Simulation summary

ordered Ga0.75Al0.25P (P-43m), Li incorporated on the Ga sublattice, an ordered alloy; DFT-HSE06 (remark: this charge state isn't settled); distance from the Li atom to its nearest neighbour, Ga (charge +4): 2.46 Å; displacement of the Li atom from the lattice site (charge +4): 2.39 Å